Formula, Space group, System, Functional, Remark, Result
cubic FeSi2 (iron disilicide), Fm-3m, -0.5% biaxial strain in the (111) plane, MACE-MPA-0 (machine-learned potential), -, energy relative to the unstrained structure 0.404 meV/atom; average in-plane stress (tensile positive) -0.980 GPa
trigonal Nb2W3Mo4, P-3m1, +0.5% biaxial strain in the (0001) plane, PET-MAD-S 1.6 (machine-learned potential), -, energy relative to the unstrained structure 0.832 meV/atom; average in-plane stress (tensile positive) 1.639 GPa
monoclinic Cu2CdGeSeTe3, Cm, "+1.5% biaxial strain in the (001) plane, other dimensions held", MACE-MPA-0 (machine-learned potential), -, energy relative to the unstrained structure 3.801 meV/atom; average in-plane stress (tensile positive) 1.389 GPa
Cd5STe4, I-4, +2.25% shear strain between [001] and [110], Stillinger-Weber (force field), -, energy relative to the unstrained structure 1.342 meV/atom; shear component of the stress tensor 0.590 GPa
orthorhombic ScInN2, Pmmn, -3% uniaxial strain along [001], r2SCAN meta-GGA, -, energy relative to the unstrained structure 11.51 meV/atom; tension-positive uniaxial stress -10.18 GPa
orthorhombic CdSn3O4, Amm2, -1% biaxial strain in the (001) plane, HSE06+D3(BJ), -, energy relative to the unstrained structure 1.929 meV/atom; average in-plane stress (tensile positive) -1.953 GPa
Au4H4SeS3, Cm, -2.4% biaxial strain in the (100) plane, r2SCAN+D3(BJ)-ATM, -, energy relative to the unstrained structure 1.130 meV/atom; average in-plane stress (tensile positive) -0.404 GPa
rhombohedral Cd4SSe2Te, R3m, -1% biaxial strain in the (10-10) plane, BEEF-vdW, -, energy relative to the unstrained structure 1.409 meV/atom; average in-plane stress (tensile positive) -0.600 GPa
chalcopyrite MgSiAs2, I-42d, "-3% biaxial strain in the (110) plane, other dimensions held", DFT (PBEsol), -, energy relative to the unstrained structure 19.25 meV/atom; average in-plane stress (tensile positive) -4.565 GPa
monoclinic InGaSe2Te, Cm, -1.5% biaxial strain in the (001) plane, r2SCAN+D3(BJ), -, energy relative to the unstrained structure 4.480 meV/atom; average in-plane stress (tensile positive) -1.757 GPa
YSc2InN4, I-4m2, -1.6% biaxial strain in the (001) plane, DFT (PBEsol), -, energy relative to the unstrained structure 8.060 meV/atom; average in-plane stress (tensile positive) -6.592 GPa
trigonal HgB2C8N8, P-3m1, "+3% biaxial strain in the (0001) plane, other dimensions held", rVV10, -, energy relative to the unstrained structure 3.987 meV/atom; average in-plane stress (tensile positive) 1.222 GPa
tetragonal MgBeGe2P4, I-4, -2% biaxial strain in the (110) plane, r2SCAN meta-GGA, -, energy relative to the unstrained structure 8.428 meV/atom; average in-plane stress (tensile positive) -3.463 GPa
B3N2P, Imm2, -1% biaxial strain in the (100) plane, GFN1-xTB (tight binding), -, energy relative to the unstrained structure 3.525 meV/atom; average in-plane stress (tensile positive) -7.374 GPa
tetragonal Ga3AlP4, P-4m2, +1.5% biaxial strain in the (001) plane, SevenNet-0 (machine-learned potential), -, energy relative to the unstrained structure 2.774 meV/atom; average in-plane stress (tensile positive) 1.429 GPa
rhombohedral NaH3N3C3O3Cl, R3m, -1.5% biaxial strain in the (0001) plane, PET-OMat-S (machine-learned potential), -, energy relative to the unstrained structure 1.090 meV/atom; average in-plane stress (tensile positive) -0.782 GPa
monoclinic Sr2Lu2Cu2Se3S3, Cm, "+3% uniaxial strain along [010], other dimensions held", r2SCAN meta-GGA, -, energy relative to the unstrained structure 8.104 meV/atom; tension-positive uniaxial stress 3.758 GPa
trigonal Ga2AlN3, P3m1, +1.5% uniaxial strain along [0001], DFT (PBEsol), -, energy relative to the unstrained structure 2.831 meV/atom; tension-positive uniaxial stress 5.601 GPa
monoclinic BaTaNbO6, Cm, +1.5% uniaxial strain along [001], r2SCAN+SOC, -, energy relative to the unstrained structure 1.319 meV/atom; tension-positive uniaxial stress 1.750 GPa
cubic VPd3, Pm-3m, +2.25% uniaxial strain along [111], MEAM (force field), not the ground state, energy relative to the unstrained structure 5.377 meV/atom; tension-positive uniaxial stress 5.259 GPa
tetragonal K2CdSnS4, I-42m, +1% biaxial strain in the (110) plane, DFT (PBEsol), -, energy relative to the unstrained structure 0.946 meV/atom; average in-plane stress (tensile positive) 0.602 GPa
monoclinic CdSnO3 (cadmium metastannate), P21/m, -0.75% uniaxial strain along [010], r2SCAN+D3(BJ), -, energy relative to the unstrained structure 0.476 meV/atom; tension-positive uniaxial stress -1.372 GPa
tetragonal Al2SbAs, P4/mmm, "+2.4% uniaxial strain along [110], other dimensions held", PET-OMat-S (machine-learned potential), -, energy relative to the unstrained structure 4.249 meV/atom; tension-positive uniaxial stress 2.506 GPa
Ga5N2As2Sb, R3m, +1% biaxial strain in the (0001) plane, r2SCAN meta-GGA, -, energy relative to the unstrained structure 1.978 meV/atom; average in-plane stress (tensile positive) 1.650 GPa
orthorhombic MgHg4STe4, Imm2, -3% uniaxial strain along [001], r2SCAN meta-GGA, -, energy relative to the unstrained structure 1.831 meV/atom; tension-positive uniaxial stress -0.566 GPa
powellite (calcium molybdate), -, +1% biaxial strain in the (001) plane, DFT-LDA, -, energy relative to the unstrained structure 1.499 meV/atom; average in-plane stress (tensile positive) 1.917 GPa
fluorite-type cobalt disilicide, -, -1% uniaxial strain along [111], GFN1-xTB (tight binding), -, energy relative to the unstrained structure 0.671 meV/atom; tension-positive uniaxial stress -1.603 GPa
tetragonal Rb2SeBr4, I4/mmm, +1% biaxial strain in the (110) plane, SevenNet-l3i5 (machine-learned potential), -, energy relative to the unstrained structure 0.332 meV/atom; average in-plane stress (tensile positive) 0.126 GPa
Sn3GeO8, P-4m2, +1% biaxial strain in the (110) plane, r2SCAN meta-GGA, -, energy relative to the unstrained structure 1.657 meV/atom; average in-plane stress (tensile positive) 2.065 GPa
cubic C (carbon), Fd-3m, "+3% biaxial strain in the (110) plane, other dimensions held", GFN1-xTB (tight binding), -, energy relative to the unstrained structure 41.75 meV/atom; average in-plane stress (tensile positive) 37.66 GPa
orthorhombic Sc3NiCu2, Cmmm, -1.5% biaxial strain in the (001) plane, DFT (PBEsol), doubtful, energy relative to the unstrained structure 3.130 meV/atom
CdHg4Se3Te2, Imm2, "+1.6% biaxial strain in the (001) plane, other dimensions held", r2SCAN+rVV10, -, energy relative to the unstrained structure 4.944 meV/atom; average in-plane stress (tensile positive) 1.531 GPa